Calculated properties

formula, functional, remark, result
Mo((CH3)3CN)2(C2H5)Cl adsorbed on Mo(110), rev-vdW-DF2, "a bond is so stretched that an adsorbate may be little more than its pieces; some starts fell apart, so it may be short-lived", max. Mo-N bond length (adsorbate) 1.98 Å; adsorbate C–N bond length 1.48 Å
Mo((CH3)3CN)2(CH3NCH2)(N(CH3)2) adsorbed on Si-terminated Mo5Si3(110), rev-vdW-DF2, -, max. Mo-N bond length (adsorbate) 2.30 Å; max. C-N bond length (adsorbate) 1.53 Å; length of the longest C-C bond within the adsorbed species 1.54 Å